formula  case  theory  remark  thermodynamic threshold energy at 0 K [eV]
gas-phase EI fragmentation InFBr2 + e⁻ → [InBr2]⁺ + F + 2e⁻  -  ωB97M-V//ωB97X-D3(BJ)  not checked against measurements  12.27
gas-phase dissociative electron attachment e⁻ + SiMeF2 → SiF2 + CH3⁻  -  CCSD(T)//ωB97X-D3(BJ)  not checked against measurements  1.70
gas-phase dissociative electron attachment e⁻ + nPrSH → CH3CH2CHSH⁻ + H  parent molecule: 1-propanethiol  r²SCAN-D4//ωB97X-D3(BJ)  not checked against measurements  3.26
gas-phase dissociative electron attachment e⁻ + Se(OH)(OiPr) → Se(OH) + OiPr⁻  -  r²SCAN-D4//ωB97X-D3(BJ)  not checked against measurements  0.69
the gas-phase dissociative ionization e⁻ + InH2(SiMe3) → InH2⁺ + SiMe3 + 2 e⁻  -  ωB97M-V//ωB97X-D3(BJ)  not checked against measurements  9.39
InBr2 + H⁻ channel of DEA to gaseous InHBr2  -  B2GP-PLYP-D3(BJ)//ωB97X-D3(BJ)  not checked against measurements  2.14
ion-pair production in the gas phase (e + Fe(C2H4)(CO)3 → C2H4⁺ + Fe(CO)3⁻ + e)  -  B2GP-PLYP-D3(BJ)//ωB97X-D3(BJ)  not checked against measurements; a ground state's spin is unsure; spin-contaminated  9.64
Cl⁻ formation from gaseous ZrH2Cl by electron-induced ion-pair dissociation, leaving ZrH2⁺  -  CCSD(T)//ωB97X-D3(BJ)  not checked against measurements; a structure keeps a stray imaginary mode  8.84
H⁻ formation from gaseous SiHFCl by electron-induced ion-pair dissociation, leaving SiFCl⁺  -  PBE0-D3(BJ)//ωB97X-D3(BJ)  not checked against measurements  11.32
gas-phase EI fragmentation GeH2Br2 + e⁻ → [GeH2Br]⁺ + Br + 2e⁻  -  PBE0-D3(BJ)//ωB97X-D3(BJ)  not checked against measurements  11.31
gas-phase EI fragmentation HfI3 + e⁻ → [HfI2]⁺ + I + 2e⁻  -  PBE0-D3(BJ)//ωB97X-D3(BJ)  not checked against measurements; includes a large, rough spin-orbit shift  10.90
gas-phase ion-pair formation e⁻ + SH(NEtMe) → S(NEtMe)⁺ + H⁻ + e⁻  -  B2GP-PLYP-D3(BJ)//ωB97X-D3(BJ)  not checked against measurements  9.83
the gas-phase dissociative electron attachment e⁻ + Si(vinyl)F → Si(vinyl)⁻ + F  -  ωB97M-V//ωB97X-D3(BJ)  not checked against measurements  5.37
F⁻ formation from gaseous (CF3)2CO by electron-induced ion-pair dissociation, leaving CF3C(O)CF2⁺  parent molecule: hexafluoroacetone  PBE0-D3(BJ)//ωB97X-D3(BJ)  not checked against measurements  10.96
the gas-phase dissociative ionization e⁻ + MoH2F → MoH2 + F⁺ + 2 e⁻  -  PBE0-D3(BJ)//ωB97X-D3(BJ)  not checked against measurements  22.49
gas-phase dissociative electron attachment e⁻ + SiH2Et → SiHEt⁻ + H  -  PBE0-D3(BJ)//ωB97X-D3(BJ)  not checked against measurements  2.05